Computed values

HSE run on BPdPt2 in Cmcm finished: density of states within about 0.2 eV of the Fermi energy = 0.328 states/eV per atom
r2SCAN+D3(BJ)-ATM run on (010) La2MgO6Pt surface in P21/c, 8.5 Å film finished: calculated band gap = 0.72 eV
r²SCAN run on Nb2VMo in Fm-3m finished: atomic volume = 16.2 A^3/atom
r²SCAN run on N5Nb4 in I4/m, In-for-Nb substitution (InNb), 1 in 16 finished: a-axis length = 6.933 Å, length of lattice vector c = 4.275 Å, average distance from the dopant site to its 6 nearest neighbors = 2.217 Å, atomic volume change ΔΩ/Ω0 = 1.434 %
LDA run on Cu2NiRh in I-4m2 finished: density of states within about 0.2 eV of the Fermi energy = 1.407 states/eV per atom, average Fermi velocity = 1.525 10⁵ m/s, spin polarisation near the Fermi level = -19.07 %, maximum site-projected spin moment = 0.291 Bohr magnetons
GGA-PBEsol run on (100) AlAu2 surface in Pnma, 6.8 Å film finished: surface energy σ = 1.36 J m-2
r²SCAN run on A15 InNb3 finished: density of states within about 0.4 eV of the Fermi energy = 1.253 states/eV per atom
PET-OMat-S (machine-learned potential) run on Ag2In in Cmcm, (001) surface, 4.8 Å film finished: surface energy σ = 0.53 J m-2
HISS run on enargite-type Cu3PS4 finished: calculated max. energy gap near EF = 3.101 eV, calculated HOMO-LUMO energy gap ΔEHL = 3.101 eV
r²SCAN run on (100) BaCa surface in P4/nmm, 9.3 Å film finished: surface energy σ = 0.41 J m-2
HSE run on FeZn4Zr5 in P4/mmm (remark: doubtful: it includes the strain energy of another functional's geometry) finished: ΔHf = -0.23 eV atom⁻¹
r²SCAN run on LiCa2TcH6 in Fm-3m, Mn substituting for Tc, 1 in 4 finished: calculated max. energy gap near EF = 1.876 eV, calculated HOMO-LUMO energy gap ΔEHL = 1.876 eV
GGA-PBEsol run on CoHfInIr in F-43m finished: net magnetic moment μ = 0.26 μB/atom
GGA-PBEsol run on (010) Mg6S5Se surface in C2/m, 16.6 Å film finished: IP = 4.99 eV
LDA run on (101) CrN surface in I4/m, 8.5 Å film finished: net magnetic moment μ = 0.38 μB/atom
r2SCAN+SOC run on (10-10) Au2CaIn surface in P63/mmc, 8.1 Å film finished: vacuum work function = 3.75 eV
HSE run on (010) Cu2MnZn6 surface in C2/m, 7.6 Å film (remark: not the ground state) finished: maximum site-projected spin moment = 4.239 Bohr magnetons
r²SCAN run on (110) CrMnTiV surface in F-43m, 6.2 Å film (remark: doubtful) finished: surface energy σ = 1.97 J m-2
r²SCAN run on Au2Ag in I4/mmm, neutral B interstitial, 27-atom cell finished: density of states within about 0.4 eV of the Fermi energy = 0.287 states/eV per atom
HISS run on (010) Cd3Te5Zn2 surface in Cm, 8.9 Å film finished: electron affinity = 3.38 eV
HSE03 run on AsSbTe3 in C2/m, nanosheet, 2 layers finished: electron affinity = 4.24 eV
AM05 run on TiNiGe2 in P4/nmm finished: density of states within about 0.2 eV of the Fermi energy = 0.766 states/eV per atom
SG4 run on BiTi3 in Pm-3n, neutral Bi vacancy (VBi), 32-atom cell finished: density of states within about 0.4 eV of the Fermi energy = 1.633 states/eV per atom
WC run on Al3As4Ga in I-42m, Si-for-Al substitution (SiAl) (site 1 of 2), 1 in 15 (remark: doubtful: it includes the strain energy of another functional's geometry) finished: ΔE_sub = 1.62 eV
r²SCAN run on Hf3SnO8 in P-43m (remark: doubtful: two programs disagree under PBEsol) finished: atomic volume = 10.9 A^3/atom
r2SCAN+rVV10 run on CoC4N2H4Cl2, As substituting for C in a sheet, 1 in 8 finished: total spin moment per cell = 5 Bohr magnetons, maximum site-projected spin moment = 2.450 Bohr magnetons
HSEsol run on Hg5S2Te3 in I-4m2, (100) surface, 8.9 Å film (remark: doubtful: it includes the strain energy of another functional's geometry) finished: surface energy σ = 0.17 J m-2
GGA-PBEsol run on rocksalt CdS, Er-for-Cd substitution (ErCd), 1 in 16 finished: ΔE_sub = -3.54 eV
HSE run on NpOs2Si2 in I4/mmm, (100) surface, 6.2 Å film finished: calculated band gap = 0.00 eV
HISS run on (001) Ni3Pt4Ta2 surface in C2/m, 22.6 Å film finished: vacuum work function = 4.69 eV
r²SCAN run on Cr2Rh5 in C2/c, (001) surface, 10.1 Å film (remark: doubtful) finished: density of states within about 0.2 eV of the Fermi energy = 1.057 states/eV per atom, spin polarisation near the Fermi level = 36.51 %, maximum site-projected spin moment = 3.416 Bohr magnetons
r²SCAN run on C5NbZr4 in I4/mmm finished: a-axis length = 3.300 Å, length of lattice vector c = 23.27 Å